| Crystal | Symmetry | Theory | E_form [eV per atom] |
|---|---|---|---|
| CdNa2Cl4 | I-42d, no. 122 | r2SCAN+rVV10 | -1.8 |
| PdK4P2Br2 | Ima2, no. 46 | r2SCAN+rVV10 | -1.2 |
| Ni4KSe3 | P4/mmm, no. 123 | r2SCAN+rVV10 | -0.4 |
| CoNiF6 | R-3, no. 148 | r2SCAN+U | -1.9 |
| Ni2ScSb | Fm-3m, no. 225 | r²SCAN | -0.5 |
| IrOs2Hf3 | P-3m1, no. 164 | r²SCAN | -0.8 |
| Pt3NaO4 | Pm-3n, no. 223 | PBE | -0.7 |
| ordered ZrW0.5Mo1.5 | R-3m, no. 166 | r²SCAN | -0.1 |
| InNaBr2 | Cmcm, no. 63 | r2SCAN+rVV10 | -1.2 |
| PtIrSr | Imma, no. 74 | r²SCAN | -0.6 |
| SnGa3Li3Ge2 | P6_3mc, no. 186 | r²SCAN | -0.3 |
| LiCuFe2S4 | P-1 | r²SCAN | -0.7 |